Calculated properties

Within LAK on r²SCAN geometries, a Ga atom (bonded to 5 O; 3.46 Å from the defect) at an O vacancy (charge 0; the missing O was bonded to 3 Ga; nearest metals Ga at 1.5 Å, Ga at 1.6 Å, Ga at 2.6 Å, Ga at 3.5 Å and Zn at 3.5 Å) in amorphous In-Ga-Zn-O (In:Ga:Zn = 1:4:1) (remark: such values missed their lab check; a learned potential made the glass) is found to have a C_Q(⁷¹Ga) of -15.4 MHz. Within r²SCAN, a Ga atom (bonded to 4 O; 3.16 Å from the defect) at interstitial H (charge -1; as H on metal; nearest metals Zn at 1.7 Å, Ga at 1.7 Å, Ga at 3.2 Å, Ga at 3.3 Å and Ga at 3.4 Å) in amorphous Ga-Zn oxide (Ga:Zn = 2:1) (remark: such values missed their lab check; a learned potential made the glass; usually not the lowest form at this charge; includes a lasting rearrangement of the glass) is found to have a C_Q(⁷¹Ga) of -11.2 MHz and a η (EFG) of 0.59. A Ga atom (bonded to 5 O at 1.87 to 2.16 Å) in amorphous Ga2O3 (defect-free, quenched sample 7) was studied in r²SCAN (remark: such values missed their lab check; a learned potential made the glass), where its C_Q(⁷¹Ga) equals -20.1 MHz and its η (EFG) equals 0.21. Within HSE06 on r²SCAN geometries, a Ga atom (bonded to 5 O; 2.51 Å from the defect) at interstitial H (charge -1; as a hydroxyl; nearest metals Zn at 2.4 Å, Zn at 2.5 Å, Ga at 2.5 Å, In at 2.8 Å and Ga at 3.0 Å) in amorphous In-Ga-Zn-O (In:Ga:Zn = 2:1:3) (remark: such values missed their lab check; a learned potential made the glass; metals trap two of the electrons, and in HSE06 such forms are almost never as stable as charge +1; includes a lasting rearrangement of the glass) is found to have a C_Q(⁷¹Ga) of 13.7 MHz. Within r²SCAN, a Ga atom (bonded to 4 O; 3.57 Å from the defect) at an O vacancy (charge 0; the missing O was bonded to 3 Ga; nearest metals Ga at 1.5 Å, Ga at 1.6 Å, Ga at 2.2 Å, Ga at 3.1 Å and Zn at 3.5 Å) in a-Ga-Zn-O (cation ratio Ga:Zn = 5:1) (remark: such values missed their lab check; a learned potential made the glass) is found to have a C_Q(⁷¹Ga) of -16.3 MHz and a η (EFG) of 0.76. Within r²SCAN, a Ga atom (bonded to 5 O; 3.59 Å from the defect) at interstitial H (charge +1; as a hydroxyl; nearest metals In at 2.6 Å, In at 2.6 Å, In at 2.6 Å, Zn at 2.7 Å and Zn at 3.0 Å) in a-InGaZnO4 obtained at a quenching rate of 3 K ps⁻¹ (remark: such values missed their lab check; a learned potential made the glass) is found to have a C_Q(⁷¹Ga) of -17.5 MHz and a η (EFG) of 0.65. Within LAK on r²SCAN geometries, a Ga atom (bonded to 4 O; 1.71 Å from the defect) at an O vacancy holding one H (charge +1; as H on metal; the missing O was bonded to 2 Ga and 1 Zn; nearest metals Ga at 1.7 Å, Ga at 1.7 Å, Zn at 2.6 Å, Ga at 3.5 Å and Zn at 3.5 Å) in amorphous In-Ga-Zn-O (In:Ga:Zn = 2:3:1) (remark: such values missed their lab check; a learned potential made the glass; includes a lasting rearrangement of the glass) is found to have a C_Q(⁷¹Ga) of 11.2 MHz. A Ga atom (with a share of the trapped electrons; neighbours O at 1.90, 1.91 and 2.09 Å; nearest metal Zn at 2.52 Å; 1.62 Å from the defect) at an O vacancy (charge 0; the missing O was bonded to 2 Ga and 1 Zn; nearest metals Zn at 1.5 Å, Ga at 1.6 Å, Ga at 2.5 Å, Zn at 3.0 Å and Ga at 3.3 Å) in a-Ga-Zn-O (cation ratio Ga:Zn = 1:1) was studied in r²SCAN (remark: such values missed their lab check; a learned potential made the glass; the sign means little, as η is near 1), where its C_Q(⁷¹Ga) equals 31.9 MHz and its η (EFG) equals 0.98. Within HSE06 on r²SCAN geometries, a Ga atom (bonded to 5 O at 1.88 to 2.10 Å) (the lower in coupling of 2 such) in amorphous In-Ga-Zn oxide (In:Ga:Zn = 2:1:1) (defect-free, quenched sample 8) (remark: such values missed their lab check; a learned potential made the glass) is found to have a C_Q(⁷¹Ga) of -19.4 MHz. Within LAK on r²SCAN geometries, a Ga atom (bonded to 4 O; to 5 O without the defect; 2.22 Å from the defect) at an O vacancy (charge +2; the missing O was bonded to 3 Ga; nearest metals Ga at 2.2 Å, Ga at 2.6 Å, Ga at 2.9 Å, Ga at 3.1 Å and Ga at 3.1 Å) in a-In-Ga-O (cation ratio In:Ga = 1:5) (remark: such values missed their lab check; a learned potential made the glass) is found to have a C_Q(⁷¹Ga) of -15.4 MHz. Within r²SCAN, a Ga atom (bonded to 4 O; 2.79 Å from the defect) at interstitial H (charge +1; as a hydroxyl; nearest metals Ga at 2.4 Å, Zn at 2.7 Å, In at 2.7 Å, Ga at 2.8 Å and In at 3.2 Å) in amorphous In-Ga-Zn-O (In:Ga:Zn = 3:2:1) (remark: such values missed their lab check; a learned potential made the glass) is found to have a C_Q(⁷¹Ga) of 8.8 MHz and a η (EFG) of 0.64. Within r²SCAN, a Ga atom (bonded to 5 O at 1.90 to 2.10 Å) in a-In-Ga-O (cation ratio In:Ga = 3:1) (quenched, defect-free, sample ID 8) (remark: such values missed their lab check; a learned potential made the glass) is found to have a C_Q(⁷¹Ga) of 17.5 MHz and a η (EFG) of 0.28. Within LAK on r²SCAN geometries, a Ga atom (bonded to 3 O and 1 H; to 4 O without the defect; 1.69 Å from the defect) at an O vacancy holding one H (charge +1; as H on metal; the missing O was bonded to 2 Ga; nearest metals Ga at 1.8 Å, Ga at 2.0 Å, Ga at 2.7 Å, In at 3.3 Å and In at 3.6 Å) in a-In-Ga-O (cation ratio In:Ga = 1:2) (remark: such values missed their lab check; a learned potential made the glass) is found to have a C_Q(⁷¹Ga) of -25.8 MHz. A Ga atom (bonded to 5 O at 1.86 to 2.09 Å) in amorphous In-Ga-Zn-O (In:Ga:Zn = 4:1:1) (quenched, defect-free, sample ID 7) was studied in r²SCAN (remark: such values missed their lab check; a learned potential made the glass; the sign means little, as η is near 1), where its C_Q(⁷¹Ga) equals -24.9 MHz and its η (EFG) equals 1. A Ga atom (bonded to 4 O; 3.42 Å from the defect) at an O vacancy holding two H (charge +2; as one H on metal and a hydroxyl; the missing O was bonded to 4 Zn; nearest metals Zn at 1.8 Å, Zn at 1.9 Å, Zn at 2.1 Å, Zn at 2.4 Å and Zn at 3.4 Å) in amorphous Ga-Zn oxide (Ga:Zn = 1:2) was studied in HSE06 on r²SCAN geometries (remark: such values missed their lab check; a learned potential made the glass; the sign means little, as η is near 1), where its C_Q(⁷¹Ga) equals -12.1 MHz. A Ga atom (bonded to 4 O; 3.65 Å from the defect) at interstitial H (charge -1; as H on metal; nearest metals Zn at 1.6 Å, Zn at 1.8 Å, Zn at 3.1 Å, Zn at 3.2 Å and Ga at 3.3 Å) in amorphous Ga-Zn oxide (Ga:Zn = 1:5) was studied in LAK on r²SCAN geometries (remark: such values missed their lab check; a learned potential made the glass; usually not the lowest form at this charge), where its C_Q(⁷¹Ga) equals 11.3 MHz.